First-principles data

compound & symmetry & theory & wavelength of the reflectance dip [nm] & reflectance R(λ$_{dip}$) [%] \\
\hline
Ru$_{4}$V$_{3}$Ge & R$\bar{3}$m & r²SCAN & 460 & 59 \\
Sn$_{2}$GaAg & P4/mmm & r²SCAN & 650 & 80 \\
MgRhBi & F-43m & r²SCAN & 420 & 25 \\
Cu$_{5}$Sc$_{6}$Ge & Immm & r²SCAN & 470 & 35 \\
AlMgScY & F$\bar{4}$3m & r²SCAN & 410 & 49 \\
ZnPt$_{2}$ScSr & I$\bar{4}$m2 & r²SCAN & 530 & 40 \\
SnAlPd$_{2}$La & P4/nmm & r²SCAN & 420 & 32 \\
Ag$_{2}$Y$_{2}$Si$_{3}$ & Cmcm & r²SCAN & 400 & 46 \\
Nb3CSe3 & P21/m & r²SCAN & 420 & 34 \\
Sc2AlN & P63/mmc & r²SCAN & 600 & 41 \\
Al$_{3}$Cu$_{2}$Pd$_{2}$ & R$\bar{3}$m & r²SCAN & 560 & 27 \\
AuCuBaGe$_{2}$ & I$\bar{4}$m2 & r²SCAN & 740 & 38 \\
Ga$_{3}$Au$_{2}$Mg$_{3}$ & Cmcm & r²SCAN & 530 & 61 \\
AuBa$_{2}$Ge$_{3}$ & Fmmm & r²SCAN & 420 & 39 \\
CoCu$_{3}$S$_{4}$ & I$\bar{4}$2m & r²SCAN & 670 & 49 \\
Ta$_{6}$ScC$_{3}$S$_{6}$ & C2/m & r²SCAN & 470 & 30 \\
zirconium silicon sulfide & P4/nmm & r²SCAN & 390 & 38 \\
GaY$_{6}$P$_{2}$Se$_{3}$ & C2/m & r²SCAN & 540 & 24 \\
AlZnCuNi & P4mm & r²SCAN & 530 & 38 \\
Pt$_{3}$Hf$_{2}$Mg & Imma & r²SCAN & 410 & 28 \\
ZnCuY & P$\bar{6}$2m & r²SCAN & 630 & 47 \\
Cu$_{4}$MgSc$_{3}$ & R$\bar{3}$m & r²SCAN & 410 & 35 \\
RuThH$_{3}$ & Cmcm & r²SCAN & 660 & 37 \\
Al$_{3}$PtZr$_{3}$Si$_{2}$ & P$\bar{6}$2m & r²SCAN & 460 & 44 \\